DFT results

clean Mo(110), band of the C-C stretch of CH3 bonded to C (2 modes per cell) at the reacting site after the step ZnEt2 → ZnEt* + Et*, cell area 1.1 nm² | r2SCAN+rVV10 (remark: not checked against measurements; the product may have lower forms) | infrared intensity (per cell, field normal to the surface): 0.4 km/mol
amorphous SiO2 with 4.1 OH/nm², band of the Si-O stretch of O bonded to Hf and Si (mixed with the antisymmetric Hf-O stretch of O bonded to Hf and Si; Si-O stretch of OH bonded to Si; the lower in wavenumber of 2 such; one mode per cell) at the reacting site after the step O-H* + O-HfI3* → (O)2HfI2* + HI (earlier: HfI4 binds at O-H and loses I as HI), cell area 1.5 nm² | GGA-PBEsol (remark: not checked against measurements; one small patch, and a learned potential made the glass; the product may have lower forms; rough, from few k-points) | infrared intensity (per cell, summed over both in-plane directions): 780 km/mol